compound & theory & log10 of the holes per cm³ & acceptor level [eV] & log10 of the solubility per cm³ & supersaturation [eV] \\
\hline
10^20.51 cm⁻³ Nb-doped WSe2 from growth at 1100 °C and anion share 0.7 & r²SCAN & 20.51 & 0.0823 & 21.08 & -0.383 \\